According to PET-OMat-S (machine-learned potential), In2 Ti5 W1 in I4/mmm, No. 139 has a frequency of the lowest Γ-point optical mode (negative values denote imaginary frequencies) of 90.33 cm-1.

According to DFT-HSE06, Cu1 In1 Pt1 Sc1 in F-43m, No. 216 (on the lattice of ScPtPdIn) has a frequency of the lowest Γ-point optical mode (negative values denote imaginary frequencies) of 68.94 cm-1.